Calculated properties

Task: estimate the ωB97X-D3(BJ) result for the entrance-channel complex of the gas-phase MoOF4 + Al(C2H5)3 → MoO(C2H5)F3 + Al(C2H5)2F exchange reaction (spin multiplicity 1).
Answer: r(Mo–F) of the scissile bond 1.90 Å, Mo–F Mayer BO (bond cleaved in the reaction) 0.64, r(Al–C) of the scissile bond 1.98 Å, Al–C Mayer BO (bond cleaved in the reaction) 0.98, r(Mo–C) for the bond made in the reaction 3.64 Å and bond order (Mayer) of the Mo–C bond formed on going from reactants to products 0.00

Task: estimate the DFT-r2SCAN result for an O atom (bonded to 2 In and 1 Ga; to 3 In and 1 Ga without the defect; 1.77 Å from the defect) at an O vacancy (charge +2; the missing O was bonded to 2 In and 1 Ga; nearest metals Ga at 2.0 Å, In at 2.5 Å, In at 3.0 Å, In at 3.2 Å and Ga at 3.4 Å) in amorphous In-Ga-O with In:Ga = 3:1 (remark: not checked against measurements; a learned potential made the glass; includes a lasting rearrangement of the glass; without the cell's charged background, about 0.2 eV higher per unit of positive charge; with the core hole its sign may differ).
Answer: initial-state O 1s core-level shift (CLS) from the mean O binding energy in the defect-free film 0.27 eV and O 1s BE shift (initial state only, same atom, defective minus pristine) 0.30 eV